Calculated properties

| compound | symmetry | case | functional | remark | result |
|---|---|---|---|---|---|
| pristine RuAl(110) | - | surface Ru atom (bonded to 6 Al and 4 Ru, and to Cl of the adsorbate; 0.1 Å above the adsorbate-free surface's top heavy atom) beside reacted HCl (split into Cl (on Al and Ru) and H (on Ru)), at a coverage of 1.00/nm² | r2SCAN on r2SCAN+rVV10 geometries | other products may be lower | ground-state q_Bader(Ru) -1.54 e; q_Bader(Ru) with the core hole (hole charge included) -1.40 e |
| amorphous In₂O₃ with one added Ru atom | - | charge state 0, ground-state site in each structural model, averaged over models | DFT (r2SCAN) | a learned potential made the glass; charge or spin leaves the guest in some cells | QB(Ru) 1.03 e; total spin moment of the cell 0 Bohr magnetons |
| substitutional ruthenium on an titanium site in a-Ti₃₈B₂₅N₃₇ | - | mean of the per-site values | DFT (r2SCAN) | a learned potential made the glass | QB(Ru) 0.27 e; Bader volume of Ru 15.2 Å^3; μ(Ru) 0.0 Bohr magnetons; first-neighbour distance of the Ru atom 2.05 Å |
| Mo1 N1 | #62 | Ru-on-Mo substitution | DFT (r2SCAN) | - | net Bader charge of ruthenium 0.92 e; Ru magnetic moment 0.0 Bohr magnetons; relaxation volume ΔV_rel -0.9 Å^3; shortest ruthenium-nitrogen distance 2.16 Å; shortest ruthenium-molybdenum distance 2.72 Å |
| Ru on W's site in amorphous Ni55W45 | - | mean over sites | DFT (r2SCAN) | a learned potential made the glass | QB(Ru) -0.52 e; Bader volume of Ru 15.9 Å^3; μ(Ru) 0.0 Bohr magnetons; first-neighbour distance of the Ru atom 2.52 Å |
| bare Ru(0001) | - | surface Ru atom (bonded to H and 9 Ru; level with the adsorbate-free surface's top heavy atom; one of 2 alike) beside reacted SiHMe3 (split into C3H9Si (on Ru) and H (on Ru)), coverage 0.99 per nm² | r2SCAN on r2SCAN+rVV10 geometries | other products may be lower | ground-state q_Bader(Ru) 0.01 e; q_Bader(Ru) with the core hole (hole charge included) -0.27 e |
| single Ru atom on a freestanding h-BN sheet, one layer thick, with one N atom removed | - | adatom site after deposition from below | r2SCAN+rVV10 | - | QB(Ru) -0.45 e; Hirshfeld moment on Ru 0.93 Bohr magnetons; total spin moment of the cell 1 Bohr magnetons; distance of closest approach between Ru and B atoms 1.97 Å |
| amorphous La₂Si₂O₇ with one added Ru atom | - | in charge state 0, mean value across supercells | DFT (r2SCAN) | a learned potential made the glass | Q_Bader(Ru) at the saddle point of the migration path 0.24 e; total spin magnetic moment at the top of the migration barrier 1 Bohr magnetons; closest-atom distance from Ru in the transition-state configuration for migration 2.14 Å; host strain energy at the saddle point of the hop 1.03 eV |
| amorphous HfSiO₄ with one added Ru atom | - | charge state 0, ground-state site in each structural model, averaged over models | DFT (r2SCAN) | a learned potential made the glass | QB(Ru) 0.29 e; total spin moment of the cell 1.3 Bohr magnetons |
| Si(100)-(2×1), with one H on each dimer atom | - | Ru atom (in O3Ru; bonded to 3 O, and to 2 Si of the surface) of reacted RuO4 (split into O2Ru (on Si) and 2 × O (on Si)), coverage 0.85 per nm² | r2SCAN on r2SCAN+rVV10 geometries | other products may be lower; less sure, as electrons probably drifted into a level that the hole pulls down | q_Bader(Ru) with the core hole (hole charge included) 0.11 e; ΔN_Bader of the adsorbate (core-hole state minus ground state, overestimates charge transfer) 0.85 |
| C1 W1 | #187 | Ru interstitial migration | DFT (r2SCAN) | - | Bader atomic charge of ruthenium in the transition-state configuration -0.36 e; local magnetic moment on Ru in the transition state 0.0 Bohr magnetons; relaxation volume ΔV_rel at the transition state 18.2 Å^3; shortest Ru–C separation in the transition-state geometry 2.02 Å; shortest Ru–W separation in the transition-state geometry 2.27 Å |
| bare Ir(111) | - | Ru atom (in C14H17Ru; bonded to 6 C, and to 3 Ir of the surface) of reacted Ru(EtCp)2 (split into C14H17Ru (on Ir) and H (on Ir)), coverage 0.98 per nm² | r2SCAN on r2SCAN+rVV10 geometries | other products may be lower | ground-state q_Bader(Ru) 0.57 e; q_Bader(Ru) with the core hole (hole charge included) 0.23 e; ΔN_Bader of the adsorbate (core-hole state minus ground state, overestimates charge transfer) 1.10 |
| a-SiO₂ (4.1 OH/nm²) | - | Ru atom (in a molecule with no bond to the surface; bonded to 10 C) of intact adsorbed (2,4-dimethylpentadienyl)(ethylcyclopentadienyl)ruthenium, at a coverage of 0.69/nm² | r2SCAN on r2SCAN+rVV10 geometries | one small patch, and a learned potential made the glass; the surface is metastable, as it has a lower form | ground-state q_Bader(Ru) 0.59 e; q_Bader(Ru) with the core hole (hole charge included) 0.32 e; ΔN_Bader of the adsorbate (core-hole state minus ground state, overestimates charge transfer) 0.08 |
| amorphous Hf₂Si₂O₅N₂ with one added Ru atom | - | charge state +3, ground-state site in each structural model, averaged over models | DFT (r2SCAN) | a learned potential made the glass | QB(Ru) 1.36 e; total spin moment of the cell 3 Bohr magnetons |
| one Ru atom on free-standing monolayer 1T-SnS2 with two S vacancies, one in each face and as close as they can be | - | where it lands | r2SCAN+rVV10 | - | QB(Ru) 0.06 e; Hirshfeld moment on Ru 0.00 Bohr magnetons; total spin moment of the cell 0 Bohr magnetons; distance of closest approach between Ru and S atoms 2.23 Å; distance of closest approach between Ru and Sn atoms 2.48 Å |
| one Ru atom on suspended single-layer 1H-MoS₂ containing one Mo vacancy | - | in its adsorbed configuration | r2SCAN+rVV10 | - | QB(Ru) 0.58 e; Hirshfeld moment on Ru 0.17 Bohr magnetons; total spin moment of the cell 2 Bohr magnetons; distance of closest approach between Ru and S atoms 2.15 Å |